Computed values

4H-carborundum, complex of a carbon antisite on the silicon site and a boron substitutional on silicon, 4H polytype, charge +1, C1 symmetry by PBEsol at r²SCAN's lattice (remark: the structure may be metastable in r2SCAN; the structure changed as it relaxed; further local modes may be missing) -> d_min(C–C) at the defect 1.524 Å, mean separation of the defect's boron atom from 3 neighbouring carbon atoms 1.632 Å